| compound | symmetry | system | method | remark | result |
|---|---|---|---|---|---|
| WMo2N3 | P-3m1 | +3% biaxial strain in the (0001) plane | r2SCAN meta-GGA | - | DOS within ~0.4 eV of EF 0.448 states/eV per atom |
| L12 Cu3Ag | Pm-3m | under biaxial strain of -2% in the (001) plane | DFT (PBEsol) | - | DOS within ~0.2 eV of EF 0.274 states/eV per atom; strain energy per atom 6.529 meV/atom; mean in-plane stress (negative in compression) -3.600 GPa |
| NaYF4 | R-3m | - | PET-MAD-S 1.6+D3(BJ) (machine-learned potential) | - | atomic volume 13.6 Å^3/atom |
| rhombohedral MgZnSn2O6 | R3 | - | r²SCAN+rVV10 | - | calculated Eg^dir 2.831 eV |
| tetragonal PbAl2ZrO6 | P4/mmm | - | MACE-MPA-0 (machine-learned potential) | - | compression modulus 171 GPa |
| monoclinic Ni4SiPd3 | Pm | ferromagnetic configuration | r2SCAN meta-GGA | - | DOS within ~0.2 eV of EF 0.971 states/eV per atom; spin polarization near the Fermi level -54.14 %; highest spin moment of any atom 0.722 μ_B |
| SnGeSi2O8 | P2/m | - | DFT-LDA | doubtful: it includes the strain energy of another functional's geometry | formation enthalpy -2.44 eV/atom |
| cubic Ba4TeSe3 | Pm-3m | - | MACE-MPA-0 (machine-learned potential) | - | formation enthalpy -1.96 eV/atom |
| trigonal GaInAl2O6 | P-3m1 | - | r2SCAN meta-GGA | - | average electron effective mass 0.30 m_e |
| TiSnSSe3 | - | sheet | PBEsol+SOC | - | work function Φ 5.77 eV |
| tetragonal AgNi | P4/mmm | +1.2% strain applied along the [001] axis | EAM (force field) | - | strain energy per atom 0.333 meV/atom; uniaxial stress σ (positive in tension) 0.637 GPa |
| monoclinic AlBP2 | C2/m | - | rev-vdW-DF2 | - | DOS within ~0.2 eV of EF 0.048 states/eV per atom |